Calculated properties

Calculations on LaCuIn$_5$ (P4/mmm) with r2SCAN yield an unscreened Drude plasma frequency ħω_p of 5.47 eV, a lowest unscreened intraband plasma energy over electric-field directions of 5.01 eV, an energy of the lowest plasmon mode of 11.87 eV, a Q$_{LSP}$ (−ε′/ε″) at 633 nm of 0.77, a fraction of incident sunlight absorbed by an opaque specimen of 28 % and a T$_{vis}$ of a 10 nm film of 21 %.
With r2SCAN, we obtain for Pd$_7$AuSe$_2$ (I4/mmm) an unscreened Drude plasma frequency ħω_p of 4.15 eV, a lowest unscreened intraband plasma energy over electric-field directions of 3.74 eV, a Q$_{LSP}$ (−ε′/ε″) at 633 nm of 0.18, a fraction of incident sunlight absorbed by an opaque specimen of 38 %, a T$_{vis}$ of a 10 nm film of 24 % and an energy width ΔE of the hyperbolic window of 0.00 eV.
Calculations on NiAgSb$_2$ (P$\bar{3}$m1) with r2SCAN yield an unscreened Drude plasma frequency ħω_p of 5.49 eV, a lowest unscreened intraband plasma energy over electric-field directions of 4.15 eV, an energy of the lowest plasmon mode of 15.34 eV, a Q$_{LSP}$ (−ε′/ε″) at 633 nm of 0.38, a fraction of incident sunlight absorbed by an opaque specimen of 37 % and a T$_{vis}$ of a 10 nm film of 22 %.
Calculations on BaAg$_4$Au$_8$ (I4/mmm) with r2SCAN yield an unscreened Drude plasma frequency ħω_p of 4.66 eV, a lowest unscreened intraband plasma energy over electric-field directions of 4.54 eV, a Q$_{LSP}$ (−ε′/ε″) at 633 nm of 1.1, a fraction of incident sunlight absorbed by an opaque specimen of 30 %, a T$_{vis}$ of a 10 nm film of 38 % and an energy width ΔE of the hyperbolic window of 0.00 eV.
Calculations on HfTi$_4$Ni (P4/mmm) with r2SCAN yield an unscreened Drude plasma frequency ħω_p of 3.72 eV, a lowest unscreened intraband plasma energy over electric-field directions of 3.19 eV, an energy of the lowest plasmon mode of 9.38 eV, a Q$_{LSP}$ (−ε′/ε″) at 633 nm of 0.41, a fraction of incident sunlight absorbed by an opaque specimen of 38 % and a T$_{vis}$ of a 10 nm film of 28 %.
Calculations on V11Ru (Immm) with r2SCAN yield an unscreened Drude plasma frequency ħω_p of 5.97 eV, a lowest unscreened intraband plasma energy over electric-field directions of 5.23 eV, an energy of the lowest plasmon mode of 10.60 eV, a fraction of incident sunlight absorbed by an opaque specimen of 36 %, a T$_{vis}$ of a 10 nm film of 16 % and an energy width ΔE of the hyperbolic window of 0.00 eV.
With r2SCAN, we obtain for Ba4Pt3Cu (Pmm2) an unscreened Drude plasma frequency ħω_p of 2.92 eV, a lowest unscreened intraband plasma energy over electric-field directions of 2.32 eV, an energy of the lowest plasmon mode of 6.29 eV, a fraction of incident sunlight absorbed by an opaque specimen of 57 %, a T$_{vis}$ of a 10 nm film of 37 % and an energy width ΔE of the hyperbolic window of 0.00 eV.
With r2SCAN, we obtain for SrCa$_2$Al$_4$ (Immm) an unscreened Drude plasma frequency ħω_p of 4.29 eV, a lowest unscreened intraband plasma energy over electric-field directions of 2.54 eV, an energy of the lowest plasmon mode of 11.87 eV, a Q$_{LSP}$ (−ε′/ε″) at 633 nm of 0.47, a fraction of incident sunlight absorbed by an opaque specimen of 41 % and a T$_{vis}$ of a 10 nm film of 33 %.
Calculations on LaAgZnGa$_2$ (I$\bar{4}$m2) with r2SCAN yield an unscreened Drude plasma frequency ħω_p of 5.48 eV, a lowest unscreened intraband plasma energy over electric-field directions of 5.12 eV, an energy of the lowest plasmon mode of 12.75 eV, a fraction of incident sunlight absorbed by an opaque specimen of 41 %, a T$_{vis}$ of a 10 nm film of 27 % and an energy width ΔE of the hyperbolic window of 0.00 eV.
Calculations on La$_9$Al$_3$O$_2$ (P$\bar{3}$m1) with r2SCAN yield an unscreened Drude plasma frequency ħω_p of 2.90 eV, a lowest unscreened intraband plasma energy over electric-field directions of 2.78 eV, an energy of the lowest plasmon mode of 9.42 eV, a Q$_{LSP}$ (−ε′/ε″) at 633 nm of 0.46, a fraction of incident sunlight absorbed by an opaque specimen of 40 % and a T$_{vis}$ of a 10 nm film of 25 %.
With r²SCAN+rVV10, we obtain for Ba$_2$PdAg$_3$Sb$_4$ (P$\bar{4}$m2) an unscreened Drude plasma frequency ħω_p of 4.15 eV, a lowest unscreened intraband plasma energy over electric-field directions of 2.57 eV, an energy of the lowest plasmon mode of 11.53 eV, a fraction of incident sunlight absorbed by an opaque specimen of 46 %, a T$_{vis}$ of a 10 nm film of 42 % and an energy width ΔE of the hyperbolic window of 0.00 eV.
With r2SCAN, we obtain for SrCaAuAl (Amm2) an unscreened Drude plasma frequency ħω_p of 4.33 eV, a lowest unscreened intraband plasma energy over electric-field directions of 2.63 eV, an energy of the lowest plasmon mode of 9.22 eV, a Q$_{LSP}$ (−ε′/ε″) at 633 nm of 0.96, a fraction of incident sunlight absorbed by an opaque specimen of 35 % and a T$_{vis}$ of a 10 nm film of 49 %.
With r2SCAN, we obtain for trogtalite (cobalt diselenide) an unscreened Drude plasma frequency ħω_p of 2.57 eV, a fraction of incident sunlight absorbed by an opaque specimen of 57 %, a T$_{vis}$ of a 10 nm film of 28 % and an average interband ε₂ between 800 and 2500 nm of 15.
Calculations on InSn$_5$ (P$\bar{1}$) with r2SCAN yield an unscreened Drude plasma frequency ħω_p of 8.87 eV, a lowest unscreened intraband plasma energy over electric-field directions of 8.13 eV, an energy of the lowest plasmon mode of 13.09 eV, a Q$_{LSP}$ (−ε′/ε″) at 633 nm of 1.2, a fraction of incident sunlight absorbed by an opaque specimen of 15 % and a T$_{vis}$ of a 10 nm film of 10 %.
Calculations on V$_2$MoRu (Fm$\bar{3}$m) with r2SCAN yield an unscreened Drude plasma frequency ħω_p of 3.94 eV, an energy of the lowest plasmon mode of 11.12 eV, a fraction of incident sunlight absorbed by an opaque specimen of 33 %, a T$_{vis}$ of a 10 nm film of 10 % and an average interband ε₂ between 800 and 2500 nm of 85.
With r2SCAN, we obtain for Ba2Al3Ge (Pmm2) an unscreened Drude plasma frequency ħω_p of 2.44 eV, a lowest unscreened intraband plasma energy over electric-field directions of 2.18 eV, an energy of the lowest plasmon mode of 10.63 eV, a fraction of incident sunlight absorbed by an opaque specimen of 58 %, a T$_{vis}$ of a 10 nm film of 34 % and an energy width ΔE of the hyperbolic window of 0.00 eV.